Simulation summary

At the vdW-DF2 level, SiMe3Cl adsorbed on bare cubic TaN(100), distorted (not dissociated, surface concentration 0.65E14 cm-2) (remark: the same calculation in r2SCAN+rVV10 missed its lab check; the thin slab distorts; the surface is metastable, as it has a lower form; at best metastable, as a reacted form is lower in r2SCAN+rVV10) shows an adsorption energy (negative if bound) of -0.55 eV.
At the r²SCAN+rVV10 level, the (31-40) 180° domain wall in wurtzite CdS (array of kinks spaced 3.5 cells apart on an IDB*, wall moves as the kinks move, +3% equibiaxial strain in the (0001) plane) (remark: not checked against measurements) shows a domain-wall energy of 99.3 mJ/m², a ΔE‡ for a one-step displacement of the whole domain wall, per wall area of 31.8 mJ/m², a depinning field for rigid motion of the whole domain wall at 0 K of 13 MV/cm and a polarization change from one side of the DW to the other of 93.7 μC/cm2.
According to r²SCAN, N occupying the oxygen site in amorphous 4:2:3 In-Ga-Zn oxide (site-averaged value) (remark: a learned potential made the glass; not checked against measurements, and a related check on crystals missed; the sites that gave a value needn't be typical) has a ΔE<sub>rxn</sub> of O vacancy filling (½N<sub>2</sub> reference, charge +2 → -1, E<sub>F</sub> = E<sub>C</sub>, negative when favored) of 1.06 eV.
According to CCSD(T)//PBE0-D3(BJ), the gas-phase reaction HfF4 + H2O → HfF3(OH) + HF (remark: not checked against measurements) has a reaction enthalpy ΔH<sub>r</sub> at T = 298 K of 39.0 kJ mol⁻¹.